gaseous GeMe3(OMe), name: methoxytrimethylgermane / binary-encounter-Bethe (BEB) theory on G0W0 levels//ωB97X-D3(BJ) (remark: not checked against measurements) / total ionisation cross section σ$_{ion}$ for 70 eV electrons 18.0 Å² / total ionisation cross section σ$_{ion}$ for 100 eV electrons 17.4 Å² / total ionisation cross section σ$_{ion}$ for 200 eV electrons 13.7 Å² / total ionisation cross section σ$_{ion}$ for 500 eV electrons 8.00 Å² / total ionisation cross section σ$_{ion}$ for 1000 eV electrons 4.83 Å²
inward diffusion of B at the Cu(110) surface, 1.8 B atoms/nm², from its most stable site on the surface to that up to 2.15 Å deep / r²SCAN+rVV10 on rescaled rev-vdW-DF2 geometries (remark: not checked against measurements; the saddle leads to a state with a displaced host atom) / zero-point-exclusive overall barrier height 0.30 eV